According to r²SCAN, the (001) face of triclinic MnIr2Ni6 [P-1] (16.2 Å thick film) (remark: not the ground state) has a density of states within about 0.2 eV of the Fermi level of 0.906 states/eV per atom, a spin polarisation near the Fermi level of -41.24 % and a largest spin moment on one atom of 3.530 μB.